First-principles data

- monoclinic V$_2$CuAl in P2$_1$/m, no. 11: r²SCAN unscreened plasma frequency 4.25 eV, √⟨v_F²⟩ 4.11 ×10⁵ m/s, figure of merit ρ$_{0λ}$ 12.7 ×10⁻¹⁶ Ω m², ħω_p,min 2.89 eV, maximum Drude plasma frequency 5.20 eV, figure of merit ρλ along the optimal transport axis 8.06 ×10⁻¹⁶ Ω m²
- Ba2SmUO6 in I4/m: r2SCAN+U electron effective mass in the ab plane 2.9 m₀, electron effective mass along c 2.2 m₀
- tetragonal CaLaAg$_2$ in P4/mmm, no. 123: r²SCAN resistivity–mean free path product along the worst axis 17.6 ×10⁻¹⁶ Ω m²
- tetragonal CrRhPt$_2$ in I$\bar{4}$m2, no. 119: r²SCAN heat of formation -0.26 eV per atom
- RbNaCa2I6 in R3: r2SCAN+rVV10 magnitude of the Na quadrupole coupling constant 0.272 MHz, maximum sodium nuclear quadrupole resonance (NQR) frequency 0.136 MHz
- orthorhombic Mg$_3$Zn$_4$Ga$_4$ in Immm, no. 71: r²SCAN imaginary dielectric function ε$_2$ (interband only) at 0.5 eV 76, imaginary dielectric function ε$_2$ (interband only) at 0.75 eV 41, imaginary dielectric function ε$_2$ (interband only) at 1 eV 20, imaginary dielectric function ε$_2$ (interband only) at 1.25 eV 15, imaginary dielectric function ε$_2$ (interband only) at 1.5 eV 16, imaginary dielectric function ε$_2$ (interband only) at 2 eV 54
- Hf6WBi2 in P-62m: r²SCAN reflectivity at 450 nm 51 %, reflectivity at 550 nm 50 %, reflectivity at 633 nm 54 %, reflectivity at 650 nm 55 %
- tetragonal HfPd$_{12}$Al$_3$ in P4/mmm, no. 123: r²SCAN mean atomic volume 14.8 Å³ per atom
- PbMnSn2Cl8 in P-1: r2SCAN+U+rVV10 shifted to the HSE06 gap n (λ = 589 nm, E at 19° to a) 2.11, refractive index at 589 nm for light polarized at 8° to b 2.15, n (λ = 589 nm, E at 15° to c) 2.17
- trigonal LaScRuO$_6$ in P312, no. 149: r²SCAN Ru 4d PDOS per atom integrated over occupied states 5.4, normalized first moment of the occupied Ru 4d projected density of states about E$_F$ -4.83 eV, O 2p PDOS per atom integrated over occupied states 4.8, normalized first moment of the occupied O 2p projected density of states about E$_F$ -2.66 eV
- hexagonal Mn$_4$ZnInC$_2$ in P$\bar{6}$m2, no. 187: r²SCAN electric field gradient (EFG) V$_{zz}$ at zinc nuclei -5.93 ×10²¹ V/m², (V$_{xx}$ − V$_{yy}$)/V$_{zz}$ at the Zn site 0.00, magnitude of the Zn quadrupole coupling constant 17.5 MHz, maximum zinc nuclear quadrupole resonance (NQR) frequency 5.24 MHz, electric field gradient (EFG) V$_{zz}$ at indium nuclei -13.2 ×10²¹ V/m², (V$_{xx}$ − V$_{yy}$)/V$_{zz}$ at the In site 0.00
- Rh2AuSi in P4/mmm: r²SCAN orbital-resolved DOS at E$_F$ for Rh 4d (eV⁻¹ per Rh atom) 0.70, orbital-resolved DOS at E$_F$ for Au 5d (eV⁻¹ per Au atom) 0.18, orbital-resolved DOS at E$_F$ for Si 3p (eV⁻¹ per Si atom) 0.15
- triclinic C$_{15}$H$_{10}$F$_6$S$_2$ in P$\bar{1}$, no. 2: r2SCAN+rVV10 electron effective mass m* 12.00 m₀
- hexagonal La$_5$Pb$_3$I in P6$_3$/mcm, no. 193: r²SCAN bare Drude plasma energy 1.46 eV, smallest principal value of unscreened ħω_p 1.19 eV, lowest plasmon excitation energy 8.08 eV, solar-weighted absorptance of an optically thick sample 53 %, daylight transmittance of a 10 nm film 27 %, hyperbolic bandwidth 0.00 eV
- C8H9NO9Zn in P-1: HSE06 computed E$_g$^dir 3.70 eV, computed SOC-corrected band gap 3.68 eV
- orthorhombic Th$_2$Co$_2$Au in Cmmm, no. 65: r²SCAN N(E$_F$) 0.88 per eV per atom